DFT results

Within rev-vdW-DF2, CH$_2$CH$_2$OH on CO-precovered Ru(0001) (9.8 CO/nm²) (simulation cell of 1.02 nm² in the surface plane) is found to have a closest C(ads)–Ru(surf) contact of 2.19 Å, a closest H(ads)–Ru(surf) contact of 1.93 Å, a closest O(ads)–Ru(surf) contact of 2.16 Å, a length of the longest C-H bond within the adsorbed species of 1.15 Å, a length of the C–C bond in the adsorbed state of 1.51 Å and a C–O bond distance in the adsorbate of 1.45 Å.